formula & space group & case & method & remark & result \\
\hline
tetragonal ordered V$_3$Al$_{0.5}$Ga$_{0.5}$ & P$\bar{4}$m2 & - & GGA-PBEsol & - & magnetic moment 0.00 μB/atom \\
PbMgSn3Se2Te3 & Amm2 & +0.5% biaxial strain in the (001) plane & GGA-PBEsol & doubtful & energy relative to the unstrained cell 0.479 meV/atom \\
hexagonal NbSe$_2$ (niobium diselenide) & P6$_3$mc & - & PBEsol+DMFT & - & largest lasting moment of a d shell in the paramagnet 0.272 μB; largest instantaneous moment of a d shell 1.715 μB; mass enhancement of the quasiparticles 1.185 \\
orthorhombic Pd$_3$CrAs$_2$ & Ibam & - & r²SCAN & - & lattice constant a 5.635 Å; lattice constant b 12.51 Å; lattice constant c 5.361 Å; density 9.158 g/cm³; mean distance to the nearest neighbour 2.472 Å \\
tetragonal AgSe & I4/m & - & r²SCAN & - & density 6.243 g/cm³; mean distance to the nearest neighbour 2.549 Å; lattice constant a 8.719 Å; lattice constant c 5.229 Å; mean distance from the Ag site to its 4 nearest neighbours 2.609 Å \\
monoclinic ordered ScAl$_{0.5}$In$_{0.5}$S$_3$ & Cm & on the lattice of Sc2AlInSe6 & HSE06+D3(BJ) & - & theoretical smallest direct gap 2.344 eV \\
tetragonal Ge$_9$C & I$\bar{4}$ & - & r²SCAN & - & formation energy 0.17 eV/atom \\
rhombohedral Bi$_2$PdSrO$_6$ & R3 & - & DFT-LDA & - & theoretical band gap 0.93 eV \\
orthorhombic Al$_2$In$_3$N$_4$As & Imm2 & -0.8% biaxial strain in the (001) plane & PET-MAD-S 1.6 (machine-learned potential) & - & volume 15.2 Å³/atom \\
cubic Pt$_7$V & Fm$\bar{3}$m & - & r²SCAN & - & lattice constant a 7.858 Å; density 19.39 g/cm³; mean distance to the nearest neighbour 2.778 Å; shortest distance from V to its first shell of neighbours 2.778 Å; longest distance from V to its first shell of neighbours 2.778 Å \\
cubic NiMoNb$_2$ & Fm$\bar{3}$m & on the lattice of Nb2MoRu & HSE & - & theoretical band gap 0.00 eV \\
BaW7O9 & P4/mmm & - & GGA-PBEsol & - & volume 11.9 Å³/atom \\
monoclinic Ga$_3$Rh$_2$Mg$_2$ & C2/m & - & GGA-PBEsol & - & theoretical band gap 0.00 eV \\
monoclinic VMgF$_6$ & Cm & - & GGA-PBEsol & - & largest spin moment on one atom 0.895 μB; energy relative to the C2/m order with 100% unlike pairs 63.34 meV/atom \\
Cd2Sn2S3Se & R-3m & - & PET-OMAD-S (machine-learned potential) & without LO-TO splitting & highest zone-center phonon 236 cm-1 \\
BaZnCu2P2 & P-3m1 & - & OFR2 & - & volume 17.6 Å³/atom \\
Ca4As2HBr & R3m & R3m order with 30% unlike pairs & PET-OMat-S (machine-learned potential) & doubtful: the cell's symmetry or starting geometry may have kept it from a lower structure & energy relative to the R-3m order with 40% unlike pairs 100.6 meV/atom \\
gallium aluminum indium nitride Ga$_{4}$AlInN$_{6}$ & Cmmm & +1.6% uniaxial strain along [001] & GW (G0W0@r²SCAN) & - & theoretical band gap 1.35 eV \\
cubic URb$_2$Br$_6$ & Fm$\bar{3}$m & +4.5% biaxial strain in the (001) plane, other dimensions held & GGA-PBEsol & - & mean distance to the nearest neighbour 3.014 Å; shortest distance from Rb to its first shell of neighbours 3.923 Å; longest distance from Rb to its first shell of neighbours 4.008 Å \\
rhombohedral FeTlZn$_3$O$_6$ & R3m & - & PET-OMat-S (machine-learned potential) & - & lowest optical phonon at the zone centre (negative if imaginary) 45.49 cm⁻¹ \\
CdAu2Ga & P63/mmc & - & HSE & doubtful: it includes the strain energy of another functional's geometry & formation energy -0.22 eV/atom \\
hexagonal Fe$_3$As & P6$_3$/mmc & - & r²SCAN+SOC & - & density of states within about 0.2 eV of the Fermi level 0.474 states/eV per atom; largest spin moment on one atom 2.742 μB; largest orbital moment on one atom, in size 0.057 μB; energy relative to the Pm-3m structure 31.42 meV/atom \\
orthorhombic Mo$_3$Ta & Immm & +1% uniaxial strain along [001] & optB88-vdW & - & density of states within about 0.2 eV of the Fermi level 0.496 states/eV per atom; mean Fermi velocity 7.371 10⁵ m/s \\
trigonal MnV$_2$ & P$\bar{3}$m1 & - & GGA-PBEsol & - & volume 11.9 Å³/atom \\
trigonal Co$_3$Fe$_2$Ge & P$\bar{3}$m1 & - & GGA-PBEsol & - & volume 11.3 Å³/atom \\
L12 TiAl3 & Pm-3m & - & GGA-PBEsol & without LO-TO splitting & highest zone-center phonon 353 cm-1 \\
HfNiGe2 & Pmn21 & -3% biaxial strain in the (100) plane & r²SCAN & - & density of states within about 0.2 eV of the Fermi level 0.368 states/eV per atom; energy relative to the unstrained cell 18.03 meV/atom; mean in-plane stress, positive in tension -5.830 GPa \\
monoclinic Ni$_2$Pt$_3$Co$_2$ & Cm & - & vdW-DF-C09 & - & magnetic moment 0.84 μB/atom \\
tetragonal Lu$_2$Ba$_3$Se$_6$ & I4/mmm & - & GGA-PBEsol & - & electron effective mass 0.81 m_e \\
orthorhombic Pd$_2$FeSe$_2$ & Ibam & -2.4% uniaxial strain along [010], other dimensions held & r²SCAN & - & magnetic moment 0.47 μB/atom \\
monoclinic ordered Hf$_{0.5}$Zr$_{0.5}$SiO$_4$ & Pm & - & MS2 & doubtful & hole mass (harmonic mean over directions) 3.087 m_e \\
tetragonal BiAg$_8$Ca$_2$Sb & P$\bar{4}$m2 & +6.75% shear strain between [100] and [001] & HISS & - & density of states within about 0.4 eV of the Fermi level 0.303 states/eV per atom \\